First-principles data

According to r2SCAN meta-GGA, a Ga atom (bonded to 4 O; 3.70 Å from the defect) at interstitial H (charge -1; as H on metal; nearest metals Zn at 1.6 Å, Zn at 1.7 Å, Zn at 2.5 Å, Zn at 2.9 Å and Zn at 3.1 Å) in underdense amorphous InGaZnO4 of density 5.53 g/cm³ (remark: such values missed their lab check; a learned potential made the glass; usually not the lowest form at this charge; includes a lasting rearrangement of the glass; the sign means little, as η is near 1) has a ⁷¹Ga NMR quadrupolar coupling parameter C_Q of 7.4 MHz and an electric field gradient asymmetry parameter of 0.92.
According to harmonic transition-state theory on RPBE//rev-vdW-DF2, the surface reaction CH3N(CH)CHCN(CH3)CH3* + O* ⟶ CH3N(CH)CHCN(CH2)CH3* + OH* on the Co(0001) slab has a lg(k_f/s⁻¹) at 200 °C, site-normalised, unit coverages of -0.9, a lg(k_f/s⁻¹) at 300 °C, site-normalised, unit coverages of 1.5, a lg(k_f/s⁻¹) at 400 °C, site-normalised, unit coverages of 3.2 and a log10 k_b (s⁻¹ per site, unit coverages) at 300 °C of 4.1.
At the CCSD(T)//ωB97X-D3(BJ) level, the gas-phase dissociative ionization e⁻ + BH2(OiPr) → BH(OiPr)⁺ + H + 2 e⁻ (remark: not checked against measurements) shows a thermochemical reaction threshold ΔE(0 K) of 10.41 eV.
At the transition-state theory on ωB97M(2)//PBE0-D3(BJ) level, the gas-phase reaction BCl2(OMe) → BHCl2 + HCHO (remark: not checked against measurements) shows a log10 of the high-pressure-limit unimolecular rate constant k∞ in s⁻¹ at 200 °C of -18.2, a log10 of the high-pressure-limit unimolecular rate constant k∞ in s⁻¹ at 300 °C of -12.7 and a log10 of the high-pressure-limit unimolecular rate constant k∞ in s⁻¹ at 400 °C of -8.8.